Calculated properties

SnCaSe₂ (space group R3̄m) by r²SCAN+rVV10 => bulk modulus B_0 54 GPa